Calculations on an added N atom (bonded to 1 H at 1.01 Å and 2 Si at 1.69 to 1.70 Å; 5.9 Å into the amorphous SiO2 from the interface) at an O vacancy with added NH (charge 0; 6.3 Å into the amorphous SiO2 from the interface) in a stack of bilayer model 2 of a-SiO₂ on top of a-InGaZnO₄ with hybrid DFT (HSE06) (remark: one small model of the interface) yield a q_N (IAO, ground state) of -1.10 e.
With PBEsol (partly with r²SCAN force constants) + T-matrix and Boltzmann transport, we obtain for a Cu atom occupying a Ga lattice site in gallium phosphide (GaP) (q = -2, n_def = 1 × 10²⁰ cm⁻³, no scattering by free carriers) (remark: the same calculation in r2SCAN missed its lab check on dopants that give free carriers; the defect's scattering is probably a little low; the change in the bonds probably reaches beyond the atoms calculated) a lattice thermal conductivity κ_L at 300 K including only the force-constant perturbation of the defect of 74.4 W m-1 K-1.
Calculations on the reaction P=O + HF → P(F)-OH of one molecule with one P=O bond in Si₃₂P₄O₇₄ supercell representing PSG with Si/P = 8 (at one 1.45 Å bond picked as typical, with the attacked P bonded to O at 1.45, O at 1.57, O at 1.57 and O at 1.58 Å, and the double bond's O to 1 P, in the product) with r²SCAN+rVV10 (remark: the glass is a bond-switching model) yield a q_Bader(attacked P) of 3.81 e, a q_Bader(double-bond O) of -1.37 e, a Bader charge on the F atom of the molecule of -0.82 e and a Bader effective charge of the H atom that undergoes transfer of 0.65 e.
With r²SCAN+rVV10, we obtain for the band of the symmetric Si-H stretch of SiH3 bonded to Sn (one mode per cell) at the reacting site after the step SiH4(g) → SiH3* + H* (at the two atoms of one dimer (bare Si and bare Sn)) on bare Si(001)-2×1 (cell area 2.4 nm²) (remark: the product may have lower forms) an avg. bond length (stretching bonds) of 1.485 Å and a Cartesian spring constant between the bonded atoms along the internuclear axis of 16.7 eV/Å².